First-principles data

orthorhombic Ag2Cd(001) slab (space group Immm), slab thickness = 13.5 Å; optB88-vdW; D(E) averaged from about 0.2 eV below to about 0.2 eV above EF 0.308 states/eV per atom
TaSi3C4 (space group P3m1), neutral Ta vacancy, 32-atom cell; GFN1-xTB (tight binding); D(E) averaged from about 0.4 eV below to about 0.4 eV above EF 0.285 states/eV per atom
orthorhombic ordered Hf0.5Ti0.5N (space group Pmmn), V_Ti^{0} center, calculated in a cell of 32 atoms; GGA-PBEsol; D(E) averaged from about 0.4 eV below to about 0.4 eV above EF 0.350 states/eV per atom
rhombohedral ordered Ge2.5Si0.5C (space group R3m), Al_Si center, 1 in every 4 substituted; GGA-PBEsol; D(E) averaged from about 0.4 eV below to about 0.4 eV above EF 0.162 states/eV per atom
rhombohedral ordered ZrNCl0.5Br0.5 (space group R3m), 2D form, 2-layer stack; PET-OMat-S+D3(BJ) (machine-learned potential); cleaving energy 0.31 J/m²
monoclinic ordered Ge1.5Si1.5N4 (space group Pm), V_Si^{0} center (site 2 of 3), calculated in a cell of 28 atoms; GGA-PBE (remark: doubtful); cell spin magnetic moment 4 Bohr magnetons
SrPtAs (space group P63/mmc), neutral Sr vacancy, 24-atom cell, from the pure elements; SevenNet-l3i5 (machine-learned potential); defect formation enthalpy ΔHf 3.66 eV
RuC2 (space group Pmmn), (100) surface, 5.1 Å film; optB88-vdW (remark: doubtful: it includes the strain energy of another functional's geometry); surface formation energy 3.38 J/m²
W (space group Im-3m), (111) surface, 10.9 Å film; GGA-PBE; D(E) averaged from about 0.2 eV below to about 0.2 eV above EF 0.488 states/eV per atom
L12-ordered CuAu3; PBE+D3 (remark: doubtful: it includes the strain energy of another functional's geometry); ΔEf -0.11 eV per atom [measured: CuAu3 (phase not stated): formation enthalpy = -16.1 kJ/mol, or -0.0417 eV/atom (298 K)]
monoclinic WGeSi(100) slab (space group C2/m), slab thickness = 16.0 Å; GGA-PBE; work function Φ 4.48 eV
trigonal ordered Mg0.25Zn0.75S0.5Se0.5(11-20) slab (space group P3m1), slab thickness = 6.0 Å; r2SCAN+D3(BJ)-ATM; conduction band minimum below the vacuum level 3.33 eV
hexagonal tungsten mononitride (WN) (space group P63mc), (10-10) surface plane, slab thickness = 7.5 Å; GGA-PBEsol; surface formation energy 1.62 J/m²
rhombohedral CuMnSe2(11-20) slab (space group R-3m), slab thickness = 3.7 Å; GGA-PBE; work function Φ 5.26 eV
trigonal Ti6C5N (space group P-3m1), Hf_Ti center (site 3 of 3), dopant: Hf, 4.17%; r2SCAN meta-GGA; D(E) averaged from about 0.4 eV below to about 0.4 eV above EF 0.190 states/eV per atom
Ta2VC3 (space group Immm), (010) surface, 6.5 Å film; SevenNet-0 (machine-learned potential); surface formation energy 1.63 J/m²
trigonal CuSi2P3 (space group P3m1), As_P center (next to 4 Si), 1 in every 12 substituted; GGA-PBEsol; D(E) averaged from about 0.4 eV below to about 0.4 eV above EF 0.363 states/eV per atom
orthorhombic ordered Si0.5Ge0.5(010) slab (space group Ama2), H-terminated 16.6 Å slab; GGA-PBE; calculated min. direct gap 0.788 eV
tetragonal CuSnO2 (space group P4mm); PBE+D3(BJ); D(E) averaged from about 0.2 eV below to about 0.2 eV above EF 0.445 states/eV per atom
monoclinic GeSi2 (space group C2/m), V_Si^{0} center (site 3 of 4), calculated in a cell of 72 atoms; HSEsol; calculated electronic gap between occupied and empty levels 0.000 eV; largest local magnetic moment (spin contribution) 0.193 Bohr magnetons
chalcopyrite AGS(110) slab (space group I-42d), slab thickness = 6.0 Å; PBE0@PBE; valence band maximum below the vacuum level 7.15 eV
cubic GeHfO4 (space group F-43m), In_Hf center, 1 in every 4 substituted; r2SCAN+D3(BJ) (remark: doubtful: it includes the strain energy of another functional's geometry); ΔE_sub 8.58 eV
PtNiSi2, (010)-oriented slab, ca. 12 Å thick, in the ordered crystal's own setting, outermost Pt sites occupied by Ir; GGA-PBEsol; D(E) averaged from about 0.2 eV below to about 0.2 eV above EF 0.358 states/eV per atom
trigonal ordered InSe0.5S0.5 (space group P3m1), Zn_In center (site 3 of 4), 1 in every 16 substituted; DFT-LDA (remark: doubtful); cell spin magnetic moment 0.498 Bohr magnetons; largest local magnetic moment (spin contribution) 0.044 Bohr magnetons